| formula | space group | functional | result |
|---|---|---|---|
| Ce2SnAt2 | R-3m | HSE06 hybrid DFT | computed smallest direct band-gap energy Eg,dir 0.46 eV |
| CaRuSn4 | I4/mcm | r2SCAN meta-GGA | optical reflectivity R at 450 nm 44 %; optical reflectivity R at 550 nm 44 %; optical reflectivity R at 633 nm 54 %; optical reflectivity R at 650 nm 55 % |
| monoclinic Bi2 Sb3 Sc6 Te1 | C2/m, no. 12 | r2SCAN+rVV10 | electric field gradient Vzz at Bi 0.68 ×10²¹ V/m²; asymmetry parameter η of the Bi EFG tensor 0.54; magnitude of e²qQ/h at the Bi site 6.95 MHz; maximum bismuth nuclear quadrupole resonance (NQR) frequency 1.13 MHz; electric field gradient Vzz at Te -1.19 ×10²¹ V/m²; asymmetry parameter η of the Te EFG tensor 0.23 |
| tetragonal C1 Co2 Cr1 Ga1 | P4/mmm, no. 123 | r2SCAN meta-GGA | electric field gradient Vzz at C -1.08 ×10²¹ V/m²; asymmetry parameter η of the C EFG tensor 0.00 |
| CsCuCo2Cl8 | R-3 | r2SCAN+U+rVV10 | average QTAIM charge of Cs 0.88 e; average QTAIM charge of Cu 1.13 e; average QTAIM charge of Co 1.23 e; average QTAIM charge of Cl -0.56 e |
| La2MgAl3 | R-3m | r2SCAN meta-GGA | formation energy from the elements -0.4 eV per atom |
| K2Fe(SO4)F3 | Pbcn | r2SCAN+U | maximum spin moment within an atomic sphere 4.01 μB; mean spin-splitting energy over the uppermost 1 eV of the occupied bands 0.001 eV; average spin splitting within 1 eV above the conduction band minimum 0.00 eV; energy of the lowest competing magnetic order relative to the lowest altermagnetic order 0.0 meV per magnetic atom |
| orthorhombic Cs1 F3 H2 | P212121, no. 19 | r2SCAN+SOC | spin splitting ΔEVB 2 meV; conduction-band spin splitting 0.00 meV |
| BaCuBe2F8 | C2/m | r2SCAN+U | 5p-projected electron count per Ba site in the occupied bands 5.9; centroid of the occupied Ba 5p PDOS (E_VBM = 0) -9.82 eV; 3d-projected electron count per Cu site in the occupied bands 9.1; centroid of the occupied Cu 3d PDOS (E_VBM = 0) -2.67 eV; 2p-projected electron count per F site in the occupied bands 5.7; centroid of the occupied F 2p PDOS (E_VBM = 0) -2.92 eV |
| monoclinic Mg1 Sn1 | C2/m, no. 12 | r2SCAN meta-GGA | total DOS at the Fermi energy calculated with SOC 0.37 per eV per atom |
| orthorhombic Ga1 Mg1 | Cmcm, no. 63 | r2SCAN meta-GGA | absorptive part ε2 of the interband dielectric function averaged from 800 to 2500 nm 9.1 |
| Sc2Pd5Zn | Pbam | r2SCAN meta-GGA | imaginary part of the interband dielectric function at 3 eV 17; imaginary part of the interband dielectric function at 5 eV 8.2 |
| tetragonal B2 Os1 Ta2 | P4/mnc, no. 128 | r2SCAN meta-GGA | imaginary part of the interband dielectric function at 3 eV 18; imaginary part of the interband dielectric function at 5 eV 14 |
| CaPd2Sn | Pmmn | r2SCAN meta-GGA | elastic tensor component C11 158 GPa; elastic tensor component C12 40.3 GPa; elastic tensor component C13 25.9 GPa; elastic tensor component C22 68.3 GPa; elastic tensor component C23 27.2 GPa; elastic tensor component C33 66.1 GPa |
| BaSr7Mn2Ti6O24 | Amm2 | r2SCAN+U | energy separation to the next valence band of the same spin 0.00 eV |
| orthorhombic Cu3 Rh2 Zn3 | Pmmm, no. 47 | r2SCAN meta-GGA | intraband plasma frequency 5.26 eV; square root of the mean-square Fermi velocity 7.18 ×10⁵ m/s; bulk resistivity × electron mean free path 12.9 ×10⁻¹⁶ Ω m²; ωp,min 4.97 eV; largest intraband plasma frequency 5.46 eV; ρλ along the most favorable axis 11.3 ×10⁻¹⁶ Ω m² |
| tetragonal Cl4 Rb2 Se1 | I4/mmm, no. 139 | r2SCAN+SOC | r2SCAN Eg w/ SOC 2.48 eV |
| FePtP | P4/nmm | r2SCAN meta-GGA | abs. cross section per particle volume (small sphere in water, 400–700 nm) 13 μm²/μm³; abs. cross section per particle volume (small sphere in water, 700–1350 nm) 5.2 μm²/μm³ |
| tetragonal Ga2 In1 La5 | I4/mcm, no. 140 | r2SCAN meta-GGA | formation energy from the elements -0.5 eV per atom |
| tetragonal Ba1 Pt2 Sb1 Sn1 | P4/nmm, no. 129 | r2SCAN meta-GGA | Fermi-level DOS projected onto Ba 5d orbitals (per eV per Ba atom) 0.49; Fermi-level DOS projected onto Pt 5d orbitals (per eV per Pt atom) 0.32; Fermi-level DOS projected onto Sn 5s orbitals (per eV per Sn atom) 0.048; Fermi-level DOS projected onto Sn 5p orbitals (per eV per Sn atom) 0.36; Fermi-level DOS projected onto Sb 5s orbitals (per eV per Sb atom) 0.037; Fermi-level DOS projected onto Sb 5p orbitals (per eV per Sb atom) 0.55 |
| rhombohedral CrF3·9H2O | R3, no. 146 | r2SCAN+U+rVV10 | energy separation to the next valence band of the same spin 0.00 eV; energy separation between the spin-up and spin-down valence-band maxima 1.32 eV |
| monoclinic Cd2 Cl12 Tl5 | C2/m, no. 12 | r2SCAN+rVV10 | minimum Tl–Cl interatomic distance 2.57 Å; minimum Cd–Cl interatomic distance 2.60 Å |
| CaMoF6 | R-3 | r2SCAN+U | Mo local moment 1.13 μB |
| trigonal Ac1 Ag1 Cr2 O8 | P-3m1, no. 164 | r2SCAN meta-GGA | hole effective mass in the ab plane 4.6 m_0; hole effective mass along [001] 11 m_0 |